Computed values

Calculations on gaseous RuOF2 with ωB97M(2)//PBE0-D3(BJ) (remark: a ground state's spin is unsure) yield an energy of the triplet relative to the singlet of 30.7 kJ/mol.
With PBE0-D3(BJ)//ωB97X-D3(BJ), we obtain for the dipolar dissociation (DD) channel e⁻ + Rh(CO)$_{3}$(NO) → [NO]⁻ + [Rh(CO)$_{3}$]⁺ + e⁻ (gas phase) (remark: not checked against measurements) a thermochemical reaction threshold ΔE(0 K) of 8.76 eV.
Calculations on BH3 adsorbed on Rh(111) precovered with 4.0 Cl per nm² (1.01 nm² cell) with rev-vdW-DF2 yield a shortest B-Rh distance (adsorbate B, surface Rh) of 2.12 Å, a shortest H-Rh distance (adsorbate H, surface Rh) of 1.82 Å and an intramolecular B–H bond length of the adsorbed species of 1.31 Å.
With optB88-vdW//rev-vdW-DF2, we obtain for CH$_{3}$(ads) on HfN(100) with Hf/N termination (remark: the same calculation in rev-vdW-DF2 missed its lab check on binding energies; the program warned about an electronic state) a harmonic free energy of adsorption at 10 Pa and 200 °C of -1.43 eV, a harmonic free energy of adsorption at 10 Pa and 300 °C of -1.21 eV and a harmonic free energy of adsorption at 10 Pa and 400 °C of -1.00 eV.
Calculations on SiBr$_{3}$N(CH$_{3}$)$_{2}$ adsorbed on the Si-terminated (10-11) surface of hexagonal MoSi$_{2}$ with rev-vdW-DF2 (remark: this method missed its lab check) yield a chemisorption or physisorption energy (negative if bound) of -0.73 eV and a formation energy with respect to gaseous CH$_{4}$, NH$_{3}$, SiH$_{4}$, HBr and H$_{2}$ of -1.68 eV.
Calculations on layered hexagonal Zn$_{0.67}$Mg$_{0.33}$O, held flat, with Sn substituted on 2.08% of cation sites and 2.08% of cation sites left vacant for charge compensation (cell and ions relaxed to zero stress, single Zn$_{30}$Mg$_{16}$SnO$_{48}$ SQS cell) with r2SCAN+rVV10 (remark: not checked against measurements) yield an a of 3.439 Å and a cell parameter c of 4.366 Å.
With r2SCAN, we obtain for a Zn atom (bonded to 5 O; 3.49 Å from the defect) at an O vacancy (charge +2; the missing O was bonded to 2 Ga and 1 Zn; nearest metals Ga at 2.3 Å, Zn at 2.7 Å, Ga at 3.2 Å, Ga at 3.4 Å and Zn at 3.5 Å) in amorphous In-Ga-Zn oxide (In:Ga:Zn = 1:3:2) (remark: such values missed their lab check; a learned potential made the glass) a ⁶⁷Zn quadrupolar coupling constant C_Q of 8.9 MHz and an EFG asymmetry parameter η of 0.43.
Calculations on an O atom (bonded to 2 In and 1 Zn at 1.94 to 2.18 Å) in amorphous 2:1:1 indium-gallium-zinc oxide (quenched, defect-free, sample ID 5) with HSE06 on r2SCAN geometries (remark: such values missed their lab check; a learned potential made the glass; the sign means little, as η is near 1) yield a C_Q (e²qQ/h) of ¹⁷O of 5.41 MHz.